Simulation summary

Task: estimate the PBE+D3(BJ) result for rhombohedral Ga2In5Sb7 (No. 160).
Answer: formation energy from the elements -0.1 eV per atom

Task: estimate the r2SCAN result for HfTiO4 (C2/m).
Answer: lattice parameter a 12.63 angstrom, b-axis length 3.851 angstrom, unit cell dimension c 6.761 angstrom and β (conventional cell) 106.7 °

Task: estimate the HSE06@PBE result for a sheet of monoclinic Bi2Sb2SeTe5 (No. 6) (1 layer).
Answer: calculated band gap 1.2 eV

Q: What does PBE give for rhombohedral Al5As4P (No. 160)?
A: The electron band mass is 0.33 m_0.

Task: estimate the vdW-DF-C09 result for cubic GaPd3 (No. 221) (remark: doubtful).
Answer: near-Fermi-level density of states (DOS, window half-width ≈ 0.4 eV) 0.732 states/eV per atom

Q: What does SevenNet-0 (machine-learned potential) give for monoclinic Cd2SSe (No. 8)?
A: The cell volume per atom is 28 Å^3/atom.

Q: What does PBE give for Ti substituting for In (site 4 of 4) in In2AlSb3 (Cm) (25% Ti)?
A: The calculated ε(lowest unoccupied) − ε(highest occupied) is 0.000 eV.

Q: What does PBE+D3(BJ) give for a sheet of monoclinic CuGaI4 (No. 12) (3 layers)?
A: The cleaving energy is 0.3 J/m².

Q: What does PBEsol give for a neutral missing magnesium atom (site 2 of 3) in rhombohedral Mg5S4Te (No. 166) (30-atom cell)?
A: The average nearest-neighbor outward relaxation at the defect site is 0.084 angstrom and the largest host-atom relaxation distance is 0.399 angstrom.

Task: estimate the optB86b-vdW result for monoclinic Al2InN6Sc3 (No. 8) (remark: doubtful: it includes the strain energy of another functional's geometry).
Answer: mixing energy relative to ScInN2 and ScAlN2 in the Cm structure 65.24 meV atom⁻¹

Q: What does HSE06 give for a sheet of P-AuBr (2 layers)?
A: The calculated band gap is 2.7 eV.

Q: What does PBE give for the (100) surface of Si5C (Imm2) (7.1 Å film)?
A: The workfunction is 4.9 eV.